Computed values

crystal  symmetry  theory  resistivity ρ at 300 K [μΩ·cm]  experiment
tetragonal LaIn2Sn intermetallic  P4/mmm  GGA-PBEsol  14  -
hexagonal LiRe2Rh3 intermetallic  P-6m2  GGA-PBEsol  16  -
hexagonal BaPdBi intermetallic  P-6m2  r²SCAN  45  -
Li2RhF  R-3m  GGA-PBEsol  14  -
ε-NiIn  -  r²SCAN  8  -
tetragonal MgIr4Al3 intermetallic  P4/mmm  GGA-PBEsol  2  -
orthorhombic YbPb2 intermetallic  Cmmm  r²SCAN  24  -
tetragonal KIn4 intermetallic  I4/mmm  GGA-PBEsol  20  -
hexagonal NaAu intermetallic  P63/mmc  r²SCAN  10  -
ScZrCd  I4mm  r²SCAN  35  -
Sc2InC  P63/mmc  GGA-PBEsol  31  -
Nb2GaC MAX phase  P63/mmc  GGA-PBEsol  21  -
cubic Hf4C3N  Pm-3m  GGA-PBEsol  13  -
LaYAc2Sb2  P-4m2  r²SCAN  136  -
hexagonal ReGa intermetallic  P63/mmc  GGA-PBEsol  44  -
trigonal Y3CS2  P-3m1  GGA-PBEsol  22  -
tetragonal rhodium thorium nitride RhTh2N2  I4/mmm  r²SCAN  15  -
CsCaAuHg3  P3m1  GGA-PBEsol  42  -
orthorhombic La2MgCu2 intermetallic  Cmmm  r²SCAN  57  -
cubic PdBi2 intermetallic  Fm-3m  GGA-PBEsol  10  -
rhombohedral BaCu2Ga intermetallic  R-3m  GGA-PBEsol  24  -
AlB2-type ScB2  -  r²SCAN  9  resistivity 55 μΩ cm
tetragonal palladium platinum indium silicide PdPt4InSi  P4/mmm  r²SCAN  10  -
Li2MgAl  F-43m  r²SCAN  8  -
rhombohedral Ti2B2C  R-3m  GGA-PBEsol  6  -
hexagonal magnesium osmium silicide Mg2OsSi  P63/mmc  GGA-PBEsol  28  -
trigonal calcium nitride Ca5N  P-3m1  GGA-PBEsol  18  -
tetragonal lanthanum ruthenium germanide LaRu2Ge2  I4/mmm  r²SCAN  19  -
tetragonal RhIr3Al4 intermetallic  P4/mmm  GGA-PBEsol  5  -
trigonal Li3Pd2Ag intermetallic  P-3m1  r²SCAN  4  -
cubic MgPd2Ga intermetallic  Fm-3m  r²SCAN  9  -
Ti6CO2  P-31m  r²SCAN  121  -